hydroxyl-covered (0001) face of hexagonal La2O3 with an areal density of 10.0 OH nm⁻², reaction O-H* + MoO2Cl2 → O-MoO2Cl* + HCl (first ligand exchange), 1.20 nm² cell by r2SCAN+rVV10 → product-state bond length of the newly formed Mo–O bond 1.76 Å
parallel-stacked bilayer BN sliding from the Ab Bc to the Ab Ca configuration, at -4% biaxial strain, sites lettered from the bottom, anions in capitals by rev-vdW-DF2 (remark: not checked against measurements; sensitive to the choice of valence shells) → binding energy between the layers 21.04 meV/Å², barrier to relative in-plane translation of the layers 3.52 meV per unit cell, energy barrier per unit area for interlayer sliding 0.700 meV/Å², τ_max for interlayer sliding 250 MPa
gas-phase reaction Si(NMe2)3(NEtMe) → SiH(NMe2)3 + MeN=CHMe by PBE0-D3(BJ) (remark: not checked against measurements) → one-step enthalpy of the transition state relative to the reactants at 298 K 301.7 kJ mol⁻¹, activation entropy ΔS‡ at T = 298 K and p = 1 bar for a single step -14 J/(mol K)
beta-silicon nitride (space group P63/m, #176), Si-site Mg paired with the N vacancy (Mg(Si)–V(N)), on the N site with 3 Si neighbours at a mean 1.73 Å, net spin 1 μB at charge 0 and 0 μB at charge -1 by r2SCAN meta-GGA (remark: one charge is never the lowest (negative U); this method missed its lab check) → (1−/0) level relative to the valence band maximum 0.42 eV, (1−/0) level's depth below the conduction band minimum 4.56 eV